Calculated properties

| compound | system | method | remark | forward reaction barrier [eV] | ΔE$_{rxn}$ [eV] |
|---|---|---|---|---|---|
| an O vacancy near the interface of amorphous Hf0.5Zr0.5O2 on amorphous SiO2 | 0.3 Å into the amorphous Hf0.5Zr0.5O2 from interface 1, total charge 0, reaction: the O vacancy + H2 → 2 H on its cations | HISS | one path at one site in one model; the H2 is bound to the site; the reactants have a lower arrangement; not checked against measurements | 0.18 | -1.30 |